Simulation summary

1. Sr2Ga3Al5 (P-4m2): r²SCAN+rVV10 density of states within about 0.2 eV of the Fermi level 0.207 states/eV per atom
2. Au3Ag2 (C2/m), +1.2% biaxial strain in the (001) plane: DFT-PBEsol density of states within about 0.2 eV of the Fermi level 0.261 states/eV per atom, energy relative to the unstrained cell 1.708 meV/atom, mean in-plane stress, positive in tension 1.428 GPa
3. Pt1 S1 Sn1 Te3 (P3m1, #156), +1% strain along the [11-20] axis, no transverse cell relaxation: rVV10 density of states within about 0.2 eV of the Fermi level 0.520 states/eV per atom, energy relative to the unstrained cell 0.805 meV/atom, uniaxial stress, positive in tension 0.935 GPa
4. Ag1 Au1 La1 Pt1 (R3m, #160): revTPSS density of states within about 0.2 eV of the Fermi level 0.369 states/eV per atom, mean Fermi velocity 6.082 10⁵ m/s
5. NbRhPtCu (I-4m2): DFT (r2SCAN) density of states within about 0.2 eV of the Fermi level 0.407 states/eV per atom, mean Fermi velocity 5.823 10⁵ m/s, Drude plasma energy (mean over directions) 5.199 eV, Drude plasma energy (in the basal plane) 4.641 eV, Drude plasma energy (along c) 6.166 eV, resistivity times mean free path, ρλ (mean over directions) 11.30 10⁻¹⁶ Ω m²
6. Co1 Ga1 Mn2 (P4mm, #99), fixed Mn₂CoAl cell: mTASK density of states within about 0.2 eV of the Fermi level 0.624 states/eV per atom, mean Fermi velocity 3.455 10⁵ m/s, spin polarisation near the Fermi level -52.10 %, largest spin moment on one atom 3.874 μB
7. In2AsN (P4/mmm): DFT (LDA) density of states within about 0.2 eV of the Fermi level 0.442 states/eV per atom, mean Fermi velocity 5.573 10⁵ m/s
8. orthorhombic WP₂, [010]–[100] shear strain: +2.25%: rVV10 density of states within about 0.2 eV of the Fermi level 0.182 states/eV per atom